* TaN/Al0.86Sc0.14N/TaN stack in short circuit ((0001)-oriented wurtzite film, Ta-terminated (111) electrodes), 8 cation layers thick, ordered alloy with minority cations in zigzag chains, rock-salt TaN strained to match the film, abrupt interfaces, single domain: PBEsol with a finer k-mesh on r²SCAN+rVV10 geometries (remark: the same calculation in r2SCAN+rVV10 missed its lab check; an electrode reconstructed; includes any change in the interface's bonding) switching-induced shift of the electron injection barrier (P away from minus toward the electrode) -0.17 eV
* reaction 11/8 Mo5Si3(s) + MoOCl4(g) → 21/8 Mo3Si(s) + 1/2 SiO2(s) + SiCl4(g): optB88-vdW//rev-vdW-DF2 (remark: this method missed its lab check, putting depositions too far uphill) electronic reaction energy ΔE_r -3.27 eV, thermodynamic driving force as ΔG of reaction at 200 °C, each gas at 1 bar -3.03 eV, thermodynamic driving force as ΔG of reaction at 300 °C, each gas at 1 bar -2.99 eV, thermodynamic driving force as ΔG of reaction at 400 °C, each gas at 1 bar -2.94 eV
* reaction AlH(CH3)2Cl* + NiCl* → AlH(CH3)Cl* + Ni(CH3)Cl* on the Al-terminated NiAl(100) surface: harmonic transition-state theory on RPBE//rev-vdW-DF2 (remark: a bond is so stretched that an adsorbate may be little more than its pieces) log10 of the forward rate constant in s⁻¹ at 200 °C, per site at unit coverages 5.9, log10 of the forward rate constant in s⁻¹ at 300 °C, per site at unit coverages 7.1, log10 of the forward rate constant in s⁻¹ at 400 °C, per site at unit coverages 7.9
* Al(N(CH3)2)2(iPr-amd) adsorbed on Al/Cu-terminated η2-CuAl(001) (axes b < c < a), iPr-amd: N,N'-diisopropylacetamidinate: rev-vdW-DF2 (remark: this method missed its lab check on binding energies) harmonic Gibbs free energy of adsorption at 10 Pa and 200 °C -0.74 eV, harmonic Gibbs free energy of adsorption at 10 Pa and 300 °C -0.38 eV, harmonic Gibbs free energy of adsorption at 10 Pa and 400 °C -0.02 eV
* Ge–Si bond oxidation reaction between GeH2(OH)-SiH3 (cluster representation of SiGe) and the aqueous H2O2/HCl system, 3 additional explicit water molecules, 1 M preassociated etchant, stepwise oxidation: r²SCAN-D4/SMD//B3LYP-D4 (remark: this method missed its lab check; the change with temperature is unreliable; ωB97M-V's barriers for Ge and SiGe are far above those from measured etch rates) per-bond log10 TST rate (rate in s⁻¹) for 1 M preassociated etchant at T = 80 °C 0.5
* Si-doped GaSb (F-43m, 5.5×10²⁰ cm⁻³, 3.12% of Ga sites substituted), periodically repeated neutral impurity, at the pure host's r2SCAN+rVV10 lattice constants, SOC not included: LAK on r²SCAN geometries (remark: not checked against measurements) computed band gap E_g of the undoped host 0.762 eV
* RhH(CO)4(ads) → Rh(CO)4(ads) + H(ads) on Rh(111) at a CO precoverage of 6.0 nm⁻², slab cell with a surface area of 1.01 nm²: RPBE//rev-vdW-DF2 (remark: a ligand is bound by another atom than usual; the layer rearranges into a higher form than its reference, and a lower one may exist) reverse barrier referenced to the products adsorbed separately 0.92 eV
* beta-Ga2O3 (C2/m), Sb on Ga's site, on the Ga site with 6 O neighbours at a mean 2.00 Å, net spin 1 μB at charge +1 and 0 μB at charge 0: HISS (remark: one charge is never the lowest (negative U); such values missed their lab check) relaxation energy in charge state +1, from the equilibrium geometry of charge state 0 1.41 eV, dimensionless Huang–Rhys coupling constant S for the defect relaxing in charge state +1 from its charge 0 geometry 33, effective mode energy in charge state +1, one-dimensional +1/0 configuration coordinate 38 meV, relaxation energy in charge state 0, from the equilibrium geometry of charge state +1 1.33 eV, dimensionless Huang–Rhys coupling constant S for the defect relaxing in charge state 0 from its charge +1 geometry 30, effective mode energy in charge state 0, one-dimensional +1/0 configuration coordinate 39 meV
* gaseous NbF4(NEtMe)⁺, doublet, cation of: (ethylmethylamido)tetrafluoroniobium: ωB97X-D3(BJ) (remark: the ion is at best metastable) widest F–Nb–N angle 131 degrees
* C on Si's site with added F near the interface of nitrided SiO2 on the polar faces of 4H-SiC, 0.7 Å into 4H-SiC from interface 1, Si face (0001) of 4H-SiC against nitrided SiO2: HSE (remark: one site in one model; a metastable level; this method missed its lab check) defect level (+3/+2) above E_V of 4H-SiC 1.42 eV, defect level (+1/0) above E_V of 4H-SiC 1.74 eV, defect level (0/-1) above E_V of 4H-SiC 1.44 eV
* vacancy-compensated Al-doped HfO2 in the antipolar Pbca structure, 12.5% Al on cation sites, 3.12% V_O on O sites, epitaxially strained to the (111) plane of the polar phase at +2% biaxial strain, in its own lowest-energy orientation, single Hf28Al4O62 SQS: r²SCAN (remark: not checked against measurements) computed E_g (counting any defect levels) 4.60 eV
* single Sb adatom on α-cristobalite SiO2(101) with 2.4 OSiMe3 and 2.4 OH per nm², unreacted adsorbed state: GGA-PBEsol (remark: the same calculation in r2SCAN+rVV10 missed its lab check; an atom lies within the surface) binding energy relative to the free atom (positive = bound) 0.02 eV